DFT results

compound	symmetry	functional	mean distance d_avg of the 10 nearest atoms from the Co site [angstrom]
monoclinic NiCo2PtSi4	Pm, no. 6	PBEsol	2.507
monoclinic CoPt3GeSi3	Pm, no. 6	PBE	2.605
monoclinic ordered CoGe0.5Si0.5	P21/m, no. 11	PBEsol	2.516